BaSbAs2 [C2/m], neutral C interstitial, 32-atom cell, from the pure elements / r2SCAN / ΔE$_f$: 3.10 eV
TlInF3 [C2/m], (110) surface, 8.4 Å film / vdW-DF-cx / calculated E$_g$ (direct): 2.716 eV
Fe$_2$CoNi$_3$ [Cmmm], (010) face, 5.2 Å film / r2SCAN / surface energy γ: 2.55 J m⁻²
LaPdSn2 [Cmcm], (100) surface, 11.2 Å film / r2SCAN+SOC / DOS near E$_F$ (about ±0.2 eV): 0.597 states/eV per atom
Ag$_3$Au$_3$In$_2$ [C2] / PBEsol / mixing energy relative to Ag$_3$In and Au$_3$In in the I4/mmm structure: -33.20 meV/atom
TiTaNi$_2$Al$_3$Si [Pmm2] / MACE-MPA-0 (machine-learned potential) (remark: doubtful: the cell and its end members may not have kept one structure) / mixing energy relative to TiTaNi$_2$Al$_4$ and TiTaNi$_2$Si$_4$ in the Pmm2 structure: -27.91 meV/atom
Mg$_2$Cd$_8$S$_6$Te$_3$Se [Pm] / PET-OMAD-S (machine-learned potential) / E$_f$: -0.61 eV/atom
Ir2AuZn3 [P4/mmm] / PET-MAD-S 1.6 (machine-learned potential) / bulk modulus B$_0$: 172 GPa